Simulation summary

monoclinic ZrTl2Se3 in P21/m, #11 by PET-OMAD-S (machine-learned potential) -> formation energy from the elements -0.87 eV per atom
ZrBrClI2 in C2 by rev-vdW-DF2 -> formation energy from the elements -1.55 eV per atom
monoclinic Ga4Se3S2 in C2/m, #12 by DFT-PBEsol -> formation energy from the elements -0.51 eV per atom
hexagonal SnTiZr in P-62m, #189 by r²SCAN+SOC -> formation energy from the elements -0.51 eV per atom
trigonal MgBaO2 in P3121, #152 by DFT-PBEsol -> formation energy from the elements -2.63 eV per atom
cubic indium phosphide in F-43m, #216 by DFT (LDA) (remark: doubtful: it includes the strain energy of another functional's geometry) -> formation energy from the elements -0.21 eV per atom [observed: formation enthalpy = -88.7 kJ/mol (298 K)]
orthorhombic Zn6CaSr5 in Cmmm, #65 by DFT-HSE06 (remark: doubtful: it includes the strain energy of another functional's geometry) -> formation energy from the elements -0.13 eV per atom
rhombohedral NbTa2P3 in R32, #155 by DFT-HSE06 (remark: doubtful: it includes the strain energy of another functional's geometry) -> formation energy from the elements -1.13 eV per atom